Computed values

According to PET-OMAD-S (machine-learned potential), monoclinic Mg2GeSiN4 (P21, No. 4) (+1% biaxial strain in the (010) plane) has an energy relative to the unstrained cell of 2.521 meV/atom and a mean in-plane stress, positive in tension of 3.463 GPa. According to r2SCAN, trigonal Ga6Al2NAs7 (P3m1, No. 156) (remark: doubtful: it includes the strain energy of another functional's geometry) has a formation energy of -0.40 eV per atom.